Simulation summary

| Formula | Symmetry | Method | Result |
|---|---|---|---|
| Hf<sub>3</sub>O | No. 182 | DFT-r2SCAN | average QTAIM charge of Hf 0.50 e; average QTAIM charge of O -1.51 e |
| SrCd<sub>3</sub>O<sub>4</sub> | No. 65 | DFT-r2SCAN | average QTAIM charge of Sr 1.54 e; average QTAIM charge of Cd 1.22 e; average QTAIM charge of O -1.30 e |
| Ba<sub>2</sub>MgSn | No. 225 | DFT-r2SCAN | average QTAIM charge of Ba 1.08 e; average QTAIM charge of Mg -0.32 e; average QTAIM charge of Sn -1.85 e |
| TlHIF7 | P-1 | DFT-r2SCAN | average QTAIM charge of Tl 0.94 e; average QTAIM charge of H 0.74 e; average QTAIM charge of I 3.19 e; average QTAIM charge of F -0.70 e |
| Rb<sub>2</sub>PbBr<sub>4</sub> | No. 55 | r2SCAN+rVV10 | average QTAIM charge of Rb 0.84 e; average QTAIM charge of Pb 1.21 e; average QTAIM charge of Br -0.72 e |
| SrCaRu2O6 | Pmc21 | DFT-r2SCAN | average QTAIM charge of Sr 1.62 e; average QTAIM charge of Ca 1.62 e; average QTAIM charge of Ru 1.83 e; average QTAIM charge of O -1.15 e |
| CuIn<sub>3</sub>P<sub>2</sub>S<sub>2</sub> | No. 115 | DFT-r2SCAN | average QTAIM charge of Cu 0.52 e; average QTAIM charge of In 1.09 e; average QTAIM charge of P -0.97 e; average QTAIM charge of S -0.92 e |
| Fr<sub>2</sub>AgCoF<sub>6</sub> | No. 71 | r2SCAN+U | average QTAIM charge of Fr 0.94 e; average QTAIM charge of Ag 0.82 e; average QTAIM charge of Co 1.95 e; average QTAIM charge of F -0.78 e |
| LiYPb<sub>2</sub> | No. 123 | DFT-r2SCAN | average QTAIM charge of Li 0.87 e; average QTAIM charge of Y 1.53 e; average QTAIM charge of Pb -1.20 e |
| InSn<sub>2</sub>Se<sub>4</sub> | No. 122 | r2SCAN+rVV10 | average QTAIM charge of In 1.15 e; average QTAIM charge of Sn 1.04 e; average QTAIM charge of Se -0.80 e |
| La<sub>4</sub>YN<sub>4</sub> | No. 12 | DFT-r2SCAN | average QTAIM charge of La 1.42 e; average QTAIM charge of Y 1.91 e; average QTAIM charge of N -1.85 e |
| Ni<sub>5</sub>V(PO<sub>4</sub>)<sub>6</sub> | No. 146 | r2SCAN+U | average QTAIM charge of Ni 1.51 e; average QTAIM charge of V 2.45 e; average QTAIM charge of P 3.89 e; average QTAIM charge of O -1.39 e |
| Y<sub>2</sub>Au | No. 62 | DFT-r2SCAN | average QTAIM charge of Y 1.48 e; average QTAIM charge of Au -2.96 e |
| Sc<sub>3</sub>MnB<sub>7</sub> | No. 63 | DFT-r2SCAN | average QTAIM charge of Sc 1.59 e; average QTAIM charge of Mn 0.62 e; average QTAIM charge of B -0.77 e |
| NiAl<sub>2</sub>S<sub>4</sub> | No. 91 | DFT-r2SCAN | average QTAIM charge of Ni 0.89 e; average QTAIM charge of Al 2.35 e; average QTAIM charge of S -1.40 e |
| Co<sub>3</sub>ZnAl<sub>4</sub> | No. 123 | DFT-r2SCAN | average QTAIM charge of Co -2.15 e; average QTAIM charge of Zn -0.84 e; average QTAIM charge of Al 1.82 e |
| K<sub>14</sub>ZnGe<sub>16</sub> | No. 31 | DFT-r2SCAN | average QTAIM charge of K 0.76 e; average QTAIM charge of Zn 0.09 e; average QTAIM charge of Ge -0.67 e |
| alpha-NaFeO2-type SrHfN<sub>2</sub> | - | DFT-r2SCAN | average QTAIM charge of Sr 1.41 e; average QTAIM charge of Hf 2.38 e; average QTAIM charge of N -1.89 e |
| CaV2Ga4 | I4/mmm | DFT-r2SCAN | average QTAIM charge of Ca 1.31 e; average QTAIM charge of V 0.66 e; average QTAIM charge of Ga -0.66 e |
| KBiZnTe3 | P21/m | r2SCAN+rVV10 | average QTAIM charge of K 0.81 e; average QTAIM charge of Bi 0.87 e; average QTAIM charge of Zn 0.56 e; average QTAIM charge of Te -0.75 e |
| Ca<sub>2</sub>PtSn<sub>3</sub> | No. 69 | DFT-r2SCAN | average QTAIM charge of Ca 1.44 e; average QTAIM charge of Pt -1.43 e; average QTAIM charge of Sn -0.48 e |
| La<sub>7</sub>BBr<sub>12</sub> | No. 148 | r2SCAN+rVV10 | average QTAIM charge of La 1.60 e; average QTAIM charge of B -2.31 e; average QTAIM charge of Br -0.74 e |
| RhPt6Cu5 | Immm | DFT-r2SCAN | average QTAIM charge of Rh 0.18 e; average QTAIM charge of Pt -0.37 e; average QTAIM charge of Cu 0.41 e |
| BaCuP<sub>2</sub>O<sub>7</sub> | No. 2 | r2SCAN+U | average QTAIM charge of Ba 1.71 e; average QTAIM charge of Cu 1.33 e; average QTAIM charge of P 3.86 e; average QTAIM charge of O -1.54 e |